DFT results

r2SCAN predicts that La7Nb16N32 [Pm] has a magnetic moment per atom of 0.0 μB/atom.